Cs2NaSmCl6 in Fm-3m by DFT-r2SCAN -> cell volume per atom 31.7 A^3/atom
Ba4Hf3TiO11 in P4mm by DFT-HSE06 -> cell volume per atom 14.9 A^3/atom
NbPd2 in Immm, +3% uniaxial strain along [100] by DFT-HSE06 -> cell volume per atom 15.6 A^3/atom
tetragonal Rb2IrBr5 in P4/mmm, #123 by DFT (LDA) -> cell volume per atom 30.8 A^3/atom
cubic Kr in Fm-3m, #225 by r²SCAN+D3(BJ)-ATM+SOC -> cell volume per atom 46.6 A^3/atom
monoclinic MgCu2SiTe3S in Pc, #7 by DFT-PBEsol -> cell volume per atom 24.7 A^3/atom
trigonal Pb3Nb2TiO9 in P-3m1, #164 by r²SCAN+rVV10 -> cell volume per atom 12.9 A^3/atom
rhombohedral Zr3TaCr8 in R3m, #160 by DFT-r2SCAN -> cell volume per atom 14.6 A^3/atom
rhombohedral ordered InP0.25Sb0.75 in R3m, #160, -0.75% uniaxial strain parallel to [0001] by DFT-PBEsol -> cell volume per atom 32.1 A^3/atom
Y2Ga2Si2N in I4/mmm by PET-MAD-S 1.6 (machine-learned potential) -> cell volume per atom 18.1 A^3/atom
rhombohedral Cu2Al5 in R-3m, #166, +0.8% (0001) biaxial strain by DFT-PBEsol -> cell volume per atom 14.7 A^3/atom
tetragonal RuCu4Au4 in I4/mmm, #139 by DFT-PBEsol -> cell volume per atom 14.3 A^3/atom